Ba<sub>3</sub>CdPtO<sub>6</sub> (R-3c) / r2SCAN / principal EFG component V<sub>zz</sub> at the Ba site 9.84 ×10²¹ V/m² / asymmetry parameter η of the Ba EFG tensor 0.86 / modulus of the barium nuclear quadrupole coupling e²Qq/h 56.2 MHz / position of the highest-frequency peak in the barium NQR spectrum 31.4 MHz / principal EFG component V<sub>zz</sub> at the Cd site -10.2 ×10²¹ V/m² / asymmetry parameter η of the Cd EFG tensor 0.00
Y<sub>4</sub>NiSn<sub>8</sub> (Pmm2) / r2SCAN / principal EFG component V<sub>zz</sub> at the Ni site -1.19 ×10²¹ V/m² / asymmetry parameter η of the Ni EFG tensor 0.57 / modulus of the nickel nuclear quadrupole coupling e²Qq/h 4.65 MHz / position of the highest-frequency peak in the nickel NQR spectrum 2.45 MHz
Rb<sub>2</sub>AgVBr<sub>6</sub> (C2/m) / r²SCAN+U+rVV10 / principal EFG component V<sub>zz</sub> at the V site -6.12 ×10²¹ V/m² / asymmetry parameter η of the V EFG tensor 0.90 / modulus of the vanadium nuclear quadrupole coupling e²Qq/h 7.70 MHz / position of the highest-frequency peak in the vanadium NQR spectrum 1.51 MHz
Mn<sub>3</sub>FeO<sub>8</sub> (R-3m) / r²SCAN+U+rVV10 / principal EFG component V<sub>zz</sub> at the Mn site 2.21 ×10²¹ V/m² / asymmetry parameter η of the Mn EFG tensor 0.31 / modulus of the manganese nuclear quadrupole coupling e²Qq/h 17.6 MHz / position of the highest-frequency peak in the manganese NQR spectrum 5.18 MHz / principal EFG component V<sub>zz</sub> at the Fe site 19.3 ×10²¹ V/m² / asymmetry parameter η of the Fe EFG tensor 0.11
RuIr<sub>5</sub>B<sub>4</sub> (C2/m) / r2SCAN / principal EFG component V<sub>zz</sub> at the Ru site 3.29 ×10²¹ V/m² / asymmetry parameter η of the Ru EFG tensor 0.56 / modulus of the ruthenium nuclear quadrupole coupling e²Qq/h 36.6 MHz / position of the highest-frequency peak in the ruthenium NQR spectrum 10.4 MHz
SrCr<sub>2</sub>F<sub>6</sub> (C2/m) / r²SCAN+U / principal EFG component V<sub>zz</sub> at the Sr site 3.87 ×10²¹ V/m² / asymmetry parameter η of the Sr EFG tensor 0.65 / modulus of the strontium nuclear quadrupole coupling e²Qq/h 28.6 MHz / position of the highest-frequency peak in the strontium NQR spectrum 4.59 MHz / principal EFG component V<sub>zz</sub> at the Cr site -4.90 ×10²¹ V/m² / asymmetry parameter η of the Cr EFG tensor 0.17
Co<sub>2</sub>RhGa<sub>4</sub> (I4/mmm) / r2SCAN / principal EFG component V<sub>zz</sub> at the Co site -3.82 ×10²¹ V/m² / asymmetry parameter η of the Co EFG tensor 0.76 / modulus of the cobalt nuclear quadrupole coupling e²Qq/h 38.8 MHz / position of the highest-frequency peak in the cobalt NQR spectrum 7.80 MHz / principal EFG component V<sub>zz</sub> at the Rh site 2.71 ×10²¹ V/m² / asymmetry parameter η of the Rh EFG tensor 0.00
CaLa4Y3Se8 (R-3m) / r²SCAN+rVV10 / principal EFG component V<sub>zz</sub> at the Ca site 0.15 ×10²¹ V/m² / asymmetry parameter η of the Ca EFG tensor 0.00 / modulus of the calcium nuclear quadrupole coupling e²Qq/h 0.152 MHz / position of the highest-frequency peak in the calcium NQR spectrum 0.032 MHz / principal EFG component V<sub>zz</sub> at the Y site -0.33 ×10²¹ V/m² / asymmetry parameter η of the Y EFG tensor 0.86